Q: What does r2SCAN+rVV10 give for alpha-GeS?
A: The shear modulus is 24 GPa and the Young's modulus is 56 GPa.

Task: estimate the r2SCAN result for NbNi4 in Imma.
Answer: redness a* less yellowness b* -3.4

Task: estimate the rev-vdW-DF2 result for ilmenite-type ZnGeO3.
Answer: energy of formation -1.69 eV per atom

Q: What does r2SCAN give for Ni3Ge4 in C2/m?
A: The shear modulus is 54 GPa and the Young's modulus is 144 GPa.

Q: What does Boltzmann equation in the hybrid HSE06 give for Er2Te4O11 in C2/c, #15 (temperature: 300)?
A: The mean lattice thermal conductivity at 300 K by the Boltzmann equation in HSE06 is 1.92 W/(m K), the lattice thermal conductivity in its worst direction at 300 K by the Boltzmann equation in HSE06 is 0.92 W/(m K), the ratio of the best direction's lattice thermal conductivity to the worst's at 300 K by the Boltzmann equation in HSE06 is 3.05, the mean width of the phonons, as a share of their frequency, at 300 K by the Boltzmann equation in HSE06 is 2.71 % and the share of the lattice thermal conductivity that is tunnelling between modes at 300 K by the Boltzmann equation in HSE06 is 22.22 %.

Q: What does r2SCAN give for ZrSnSe4 in P-3m1?
A: The net moment is 0.00 μB per atom.

Task: estimate the r2SCAN+U result for Li5VSi2O8 in P2_1, #4 (remark: the magnetic order is undecided).
Answer: net moment 0.12 μB per atom

Q: What does r2SCANh give for HfB2O5 in P21/c?
A: The net moment is 0.00 μB per atom.

Task: estimate the r2SCAN result for PtS in P42/m.
Answer: shear modulus 56 GPa and Young's modulus 150 GPa

Q: What does HSE06 give for Tb2ZrSe5 in Pnma, #62 (remark: 4f levels left out)?
A: The calculated band gap is 1.54 eV.

Task: estimate the r2SCAN+rVV10 result for Sc4RhTe in Pnma, #62.
Answer: volume 21.3 Å³ per atom

Task: estimate the r2SCAN+rVV10 result for the (102) surface of InSbSe in Pm, #6 (remark: may be polar).
Answer: surface energy 0.33 J/m²